Simulation summary

1. Mg2SnGeP4 (space group I-4, No. 82): DFT-r2SCAN strongest Raman line 303 cm-1, strongest Raman line percent of area 34, strongest Raman line efficiency 1500 ×10⁻⁹ per cm per sr, total Raman efficiency 4300 ×10⁻⁹ per cm per sr, mean electronic permittivity 8.27
2. La2Ni2O5 (space group C2/c): r²SCAN+U vibrational free energy (50 K) 56 meV/atom, vibrational free energy (100 K) 54 meV/atom, vibrational free energy (200 K) 42 meV/atom, vibrational free energy (298 K) 22 meV/atom, vibrational free energy (600 K) -77 meV/atom, vibrational free energy (1000 K) -265 meV/atom
3. kesterite Cu2ZnGeS4 (space group I-4), electrons: HSE06 with spin–orbit coupling Seebeck coefficient at 600 K (doping 1e+18 per cm³) -464 μV/K, Seebeck coefficient at 600 K (doping 1e+19 per cm³) -281 μV/K, Seebeck coefficient at 600 K (doping 1e+20 per cm³) -152 μV/K, Seebeck coefficient at 600 K (doping 1e+21 per cm³) -60 μV/K
4. RuPSe (space group P2_1/c, No. 14), at a temperature of 300 K: DFT-r2SCAN frequency below which heat is carried (50%) 92 cm-1, frequency below which heat is carried (90%) 163 cm-1